Relaxed structures from a DFT study of CHC adsorbed on Mo/Si-terminated tetragonal MoSi2(110)

They can include metastable forms and reference structures, such as a clean host or a free molecule. Learned potentials proposed many of the starting structures, and made any amorphous part.

A slab (C2HMo28Si56), relaxed in rev-vdW-DF2 with the first 42 atoms held:
87
Lattice="12.0174 0 0 -6.0044 10.4182 0 0 0 22.5" pbc="T T F"
Si 10.746 0.245 6
Mo 8.155 0.744 6
Si 5.564 1.243 6
Si 3.021 1.733 6
Mo 0.43 2.232 6
Si 9.857 2.732 6
Si 7.314 3.222 6
Mo 4.723 3.721 6
Si 2.132 4.22 6
Si -0.411 4.71 6
Mo -3.002 5.209 6
Si 6.424 5.708 6
Si 3.881 6.198 6
Mo 1.29 6.697 6
Si -1.301 7.197 6
Si -3.844 7.686 6
Mo 5.583 8.186 6
Si 2.992 8.685 6
Si 0.449 9.175 6
Mo -2.142 9.674 6
Si -4.733 10.173 6
Mo 0 0 8.274
Si 9.426 0.499 8.274
Si 6.884 0.989 8.274
Mo 4.293 1.488 8.274
Si 1.702 1.988 8.274
Si -0.841 2.477 8.274
Mo 8.585 2.977 8.274
Si 5.994 3.476 8.274
Si 3.451 3.966 8.274
Mo 0.86 4.465 8.274
Si -1.731 4.964 8.274
Si 7.744 5.454 8.274
Mo 5.153 5.953 8.274
Si 2.562 6.452 8.274
Si 0.019 6.942 8.274
Mo -2.572 7.441 8.274
Si 6.854 7.941 8.274
Si 4.312 8.431 8.274
Mo 1.721 8.93 8.274
Si -0.871 9.429 8.274
Si -3.413 9.919 8.274
Mo 8.157 0.754 10.502
Mo 0.431 2.234 10.52
Mo 4.724 3.72 10.515
Mo 9.01 5.205 10.522
Si 3.897 6.192 10.531
Si -1.317 7.197 10.531
Mo 5.582 8.185 10.523
Mo -2.139 9.672 10.517
Si 10.744 0.247 10.561
Si 5.566 1.244 10.56
Si 3.016 1.732 10.572
Si 9.86 2.727 10.576
Si 7.312 3.22 10.569
Si 2.142 4.206 10.563
Si -0.427 4.702 10.562
Si 6.427 5.707 10.575
Mo 1.288 6.687 10.57
Si -3.847 7.686 10.575
Si 2.991 8.695 10.579
Si 0.453 9.184 10.579
Si -4.729 10.171 10.565
Mo 0.004 0.004 12.705
Mo 4.296 1.489 12.709
Mo 8.576 2.958 12.718
Mo 5.139 5.953 12.716
Mo -2.559 7.434 12.716
Si 9.399 0.495 12.803
Si 6.903 0.97 12.797
Si 1.664 1.992 12.845
Si -0.799 2.462 12.849
Si 5.97 3.478 12.832
Si 3.502 3.937 12.84
Mo 0.862 4.48 12.765
Si -1.793 4.946 12.847
Si 2.671 6.473 12.804
Si -0.076 6.995 12.804
Si 6.832 7.941 12.846
Si 4.377 8.453 12.848
Mo 1.719 8.926 12.758
Si -0.93 9.463 12.843
Si -3.392 9.915 12.832
Si 7.77 5.445 12.852
C 1.132 5.885 14.132
C 1.405 7.253 14.298
H 1.504 7.728 15.288

A slab (C2HMo28Si56), relaxed in rev-vdW-DF2 with the first 42 atoms held:
87
Lattice="12.0174 0 0 -6.0044 10.4182 0 0 0 22.5" pbc="T T F"
Si 10.746 0.245 6
Mo 8.155 0.744 6
Si 5.564 1.243 6
Si 3.021 1.733 6
Mo 0.43 2.232 6
Si 9.857 2.732 6
Si 7.314 3.222 6
Mo 4.723 3.721 6
Si 2.132 4.22 6
Si -0.411 4.71 6
Mo -3.002 5.209 6
Si 6.424 5.708 6
Si 3.881 6.198 6
Mo 1.29 6.697 6
Si -1.301 7.197 6
Si -3.844 7.686 6
Mo 5.583 8.186 6
Si 2.992 8.685 6
Si 0.449 9.175 6
Mo -2.142 9.674 6
Si -4.733 10.173 6
Mo 0 0 8.274
Si 9.426 0.499 8.274
Si 6.884 0.989 8.274
Mo 4.293 1.488 8.274
Si 1.702 1.988 8.274
Si -0.841 2.477 8.274
Mo 8.585 2.977 8.274
Si 5.994 3.476 8.274
Si 3.451 3.966 8.274
Mo 0.86 4.465 8.274
Si -1.731 4.964 8.274
Si 7.744 5.454 8.274
Mo 5.153 5.953 8.274
Si 2.562 6.452 8.274
Si 0.019 6.942 8.274
Mo -2.572 7.441 8.274
Si 6.854 7.941 8.274
Si 4.312 8.431 8.274
Mo 1.721 8.93 8.274
Si -0.871 9.429 8.274
Si -3.413 9.919 8.274
Mo 8.157 0.743 10.519
Mo 0.433 2.23 10.542
Mo 4.721 3.728 10.521
Mo 9.013 5.195 10.505
Mo 1.293 6.711 10.505
Mo 5.587 8.185 10.527
Si 10.749 0.24 10.586
Si 5.581 1.252 10.567
Si 3.016 1.747 10.564
Si 9.857 2.725 10.575
Si 7.308 3.22 10.569
Si 2.135 4.245 10.565
Si -0.417 4.72 10.557
Si 6.424 5.697 10.563
Si 3.881 6.211 10.558
Si -1.291 7.187 10.555
Si -3.848 7.655 10.558
Si 2.992 8.687 10.563
Si 0.446 9.181 10.576
Mo -2.14 9.684 10.553
Si -4.741 10.179 10.554
Mo 8.571 2.954 12.716
Mo 0.831 4.515 12.711
Mo 5.141 5.945 12.702
Mo -2.542 7.371 12.706
Mo 1.727 8.943 12.717
Si -3.499 9.58 12.727
Si 9.419 0.49 12.824
Si 6.87 0.993 12.843
Mo 4.225 1.497 12.763
Si 1.645 2.231 12.785
Si 5.937 3.447 12.844
Si -1.764 4.906 12.818
Si 7.768 5.422 12.819
Si 2.537 6.462 12.814
Si 0.045 6.988 12.817
Si 4.327 8.457 12.816
Mo -5.942 10.383 12.766
Si -0.853 2.495 12.877
Si 3.476 4.013 12.865
Si 6.791 7.85 12.883
Si -0.883 9.408 12.859
C 2.163 0.731 13.757
C 3.383 0.63 14.473
H 3.546 0.046 15.386

A slab (C2HMo28Si56), relaxed in rev-vdW-DF2 with the first 42 atoms held:
87
Lattice="12.0174 0 0 -6.0044 10.4182 0 0 0 22.5" pbc="T T F"
Si 10.746 0.245 6
Mo 8.155 0.744 6
Si 5.564 1.243 6
Si 3.021 1.733 6
Mo 0.43 2.232 6
Si 9.857 2.732 6
Si 7.314 3.222 6
Mo 4.723 3.721 6
Si 2.132 4.22 6
Si -0.411 4.71 6
Mo -3.002 5.209 6
Si 6.424 5.708 6
Si 3.881 6.198 6
Mo 1.29 6.697 6
Si -1.301 7.197 6
Si -3.844 7.686 6
Mo 5.583 8.186 6
Si 2.992 8.685 6
Si 0.449 9.175 6
Mo -2.142 9.674 6
Si -4.733 10.173 6
Mo 0 0 8.274
Si 9.426 0.499 8.274
Si 6.884 0.989 8.274
Mo 4.293 1.488 8.274
Si 1.702 1.988 8.274
Si -0.841 2.477 8.274
Mo 8.585 2.977 8.274
Si 5.994 3.476 8.274
Si 3.451 3.966 8.274
Mo 0.86 4.465 8.274
Si -1.731 4.964 8.274
Si 7.744 5.454 8.274
Mo 5.153 5.953 8.274
Si 2.562 6.452 8.274
Si 0.019 6.942 8.274
Mo -2.572 7.441 8.274
Si 6.854 7.941 8.274
Si 4.312 8.431 8.274
Mo 1.721 8.93 8.274
Si -0.871 9.429 8.274
Si -3.413 9.919 8.274
Mo 8.155 0.744 10.509
Mo 0.427 2.232 10.521
Mo 4.711 3.724 10.513
Mo 1.289 6.698 10.543
Mo 5.591 8.179 10.515
Mo -2.139 9.685 10.519
Si 10.752 0.231 10.568
Si 5.563 1.256 10.563
Si 3.013 1.734 10.554
Si 9.854 2.702 10.557
Si 7.3 3.218 10.556
Si 2.127 4.22 10.583
Si -0.401 4.713 10.553
Mo -3 5.215 10.552
Si 6.426 5.703 10.572
Si 3.88 6.201 10.579
Si -1.293 7.209 10.566
Si -3.855 7.698 10.563
Si 3.004 8.689 10.56
Si 0.451 9.197 10.567
Si -4.723 10.174 10.568
Mo 4.268 1.5 12.705
Mo 8.539 2.926 12.704
Si -1.77 4.62 12.725
Mo 5.16 5.939 12.716
Mo 1.764 8.962 12.71
Mo -5.976 10.398 12.713
Si 9.428 0.513 12.82
Si 6.874 0.953 12.818
Si 1.701 2.024 12.806
Si 5.963 3.476 12.819
Si 3.445 3.963 12.819
Mo 0.794 4.461 12.763
Si 0.163 7.146 12.792
Mo -2.515 7.424 12.762
Si 6.869 7.927 12.845
Si 4.363 8.412 12.831
Si -3.387 9.865 12.835
Si -0.802 2.37 12.875
Si 7.744 5.416 12.854
Si 2.587 6.476 12.89
Si -0.896 9.491 12.87
C -0.883 5.95 13.757
C -2.058 6.309 14.47
H -2.425 5.83 15.384

A slab (C2HMo28Si56), relaxed in rev-vdW-DF2 with the first 42 atoms held:
87
Lattice="12.0174 0 0 -6.0044 10.4182 0 0 0 22.5" pbc="T T F"
Si 10.746 0.245 6
Mo 8.155 0.744 6
Si 5.564 1.243 6
Si 3.021 1.733 6
Mo 0.43 2.232 6
Si 9.857 2.732 6
Si 7.314 3.222 6
Mo 4.723 3.721 6
Si 2.132 4.22 6
Si -0.411 4.71 6
Mo -3.002 5.209 6
Si 6.424 5.708 6
Si 3.881 6.198 6
Mo 1.29 6.697 6
Si -1.301 7.197 6
Si -3.844 7.686 6
Mo 5.583 8.186 6
Si 2.992 8.685 6
Si 0.449 9.175 6
Mo -2.142 9.674 6
Si -4.733 10.173 6
Mo 0 0 8.274
Si 9.426 0.499 8.274
Si 6.884 0.989 8.274
Mo 4.293 1.488 8.274
Si 1.702 1.988 8.274
Si -0.841 2.477 8.274
Mo 8.585 2.977 8.274
Si 5.994 3.476 8.274
Si 3.451 3.966 8.274
Mo 0.86 4.465 8.274
Si -1.731 4.964 8.274
Si 7.744 5.454 8.274
Mo 5.153 5.953 8.274
Si 2.562 6.452 8.274
Si 0.019 6.942 8.274
Mo -2.572 7.441 8.274
Si 6.854 7.941 8.274
Si 4.312 8.431 8.274
Mo 1.721 8.93 8.274
Si -0.871 9.429 8.274
Si -3.413 9.919 8.274
Mo 8.157 0.746 10.522
Mo 0.431 2.24 10.519
Mo 4.721 3.707 10.502
Mo 9.011 5.213 10.511
Mo 1.293 6.703 10.516
Mo -2.14 9.676 10.524
Si 10.734 0.258 10.564
Si 5.567 1.242 10.564
Si 3.015 1.739 10.573
Si 9.865 2.738 10.569
Si 7.314 3.22 10.556
Si 2.135 4.224 10.554
Si -0.416 4.722 10.557
Si 6.42 5.697 10.576
Si 3.881 6.188 10.577
Si -1.302 7.198 10.569
Si -3.842 7.695 10.551
Mo 5.585 8.199 10.57
Si 2.991 8.694 10.553
Si 0.448 9.176 10.573
Si -4.715 10.181 10.566
Mo 4.298 1.485 12.708
Mo 8.591 2.98 12.706
Mo 0.857 4.498 12.696
Mo 5.137 5.862 12.728
Mo -2.59 7.45 12.711
Mo 1.735 8.936 12.714
Mo 0.02 0.104 12.836
Si 6.91 0.99 12.834
Si 1.686 2.034 12.842
Si -0.817 2.515 12.835
Si 5.989 3.448 12.79
Si 3.447 3.945 12.791
Si -1.746 4.98 12.807
Si 7.769 5.412 12.836
Si 2.532 6.428 12.839
Si 0.029 6.964 12.818
Si -0.892 9.432 12.84
Si 9.394 0.525 12.855
Si 6.901 7.827 12.868
Si 4.225 8.352 12.865
Si -3.375 9.936 12.856
C 5.667 8.65 14.073
C 5.915 9.841 14.752
H 6.014 10.099 15.808

A slab (C2HMo28Si56), relaxed in rev-vdW-DF2 with the first 42 atoms held:
87
Lattice="12.0174 0 0 -6.0044 10.4182 0 0 0 22.5" pbc="T T F"
Si 10.746 0.245 6
Mo 8.155 0.744 6
Si 5.564 1.243 6
Si 3.021 1.733 6
Mo 0.43 2.232 6
Si 9.857 2.732 6
Si 7.314 3.222 6
Mo 4.723 3.721 6
Si 2.132 4.22 6
Si -0.411 4.71 6
Mo -3.002 5.209 6
Si 6.424 5.708 6
Si 3.881 6.198 6
Mo 1.29 6.697 6
Si -1.301 7.197 6
Si -3.844 7.686 6
Mo 5.583 8.186 6
Si 2.992 8.685 6
Si 0.449 9.175 6
Mo -2.142 9.674 6
Si -4.733 10.173 6
Mo 0 0 8.274
Si 9.426 0.499 8.274
Si 6.884 0.989 8.274
Mo 4.293 1.488 8.274
Si 1.702 1.988 8.274
Si -0.841 2.477 8.274
Mo 8.585 2.977 8.274
Si 5.994 3.476 8.274
Si 3.451 3.966 8.274
Mo 0.86 4.465 8.274
Si -1.731 4.964 8.274
Si 7.744 5.454 8.274
Mo 5.153 5.953 8.274
Si 2.562 6.452 8.274
Si 0.019 6.942 8.274
Mo -2.572 7.441 8.274
Si 6.854 7.941 8.274
Si 4.312 8.431 8.274
Mo 1.721 8.93 8.274
Si -0.871 9.429 8.274
Si -3.413 9.919 8.274
Mo 8.148 0.739 10.525
Mo 0.427 2.223 10.504
Mo 4.727 3.725 10.507
Mo -2.997 5.218 10.535
Si -3.864 7.685 10.534
Mo 5.585 8.187 10.515
Mo -2.154 9.665 10.529
Si 10.743 0.246 10.561
Si 5.564 1.253 10.566
Si 3.015 1.739 10.553
Si 9.854 2.723 10.56
Si 7.314 3.229 10.565
Si 2.14 4.21 10.561
Si -0.408 4.696 10.567
Si 6.433 5.705 10.568
Si 3.887 6.199 10.573
Mo 1.296 6.707 10.559
Si -1.295 7.199 10.57
Si 3.001 8.686 10.565
Si 0.455 9.17 10.593
Si -4.736 10.172 10.571
Mo 4.266 1.505 12.709
Mo 8.589 2.973 12.708
Mo 0.885 4.419 12.714
Mo 5.181 5.955 12.713
Mo 5.993 10.409 12.714
Si 9.388 0.484 12.82
Si 1.671 1.952 12.807
Si -0.823 2.458 12.811
Si 5.969 3.481 12.819
Si 3.497 3.991 12.827
Mo -2.494 7.461 12.758
Si 6.852 7.933 12.835
Si 4.334 8.416 12.819
Mo 1.69 8.943 12.794
Si -0.891 9.617 12.779
Si -3.431 9.953 12.841
Si 6.922 1.02 12.86
Si -1.758 4.908 12.851
Si 7.801 5.471 12.867
Si 2.608 6.412 12.854
Si 0.063 6.721 12.862
C -1.044 8.002 14.026
C 0.344 8.07 14.339
H 0.698 7.778 15.34
